half-Heusler NbRuSb [F-43m], (110) surface | r2SCAN | E_surf 1.97 J/m2